Simulation summary

Hg<sub>3</sub>K<sub>6</sub>O (C2/m) by HSE06 => calculated E<sub>gap</sub> 0.00 eV
ordered Sn<sub>0.125</sub>Ge<sub>0.125</sub>Si<sub>0.75</sub> (P-42m), (001) biaxial strain, ε = +1.2% by WC => calculated lowest direct band-gap energy E<sub>dir</sub> 0.177 eV
MnFePtGa (F-43m) by MACE-MPA-0 (machine-learned potential) => lowest optical-branch frequency at the BZ center (negative for an imaginary mode) 144.2 cm^-1
NbSnAsO<sub>6</sub> (P312) by PBEsol => lowest optical-branch frequency at the BZ center (negative for an imaginary mode) -136.5 cm^-1
CuRh<sub>2</sub>Ta (Pmmm) by SCAN (remark: doubtful: it includes the strain energy of another functional's geometry) => E<sub>f</sub> -0.47 eV atom⁻¹
Fe<sub>3</sub>WSi<sub>2</sub> (P4/mmm), uniaxial strain ∥ [100]: -0.75% by PBEsol => lowest optical-branch frequency at the BZ center (negative for an imaginary mode) 127.3 cm^-1
CoRu<sub>2</sub>Mo (P4/mmm) by MS2 => E<sub>f</sub> 0.02 eV atom⁻¹
Sn<sub>3</sub>Co<sub>6</sub>V<sub>2</sub>Ti (Immm), P = 16 GPa by r2SCAN => longest Sn–X distance (X = first-shell neighbor) 2.551 angstrom, volume change -7.077 %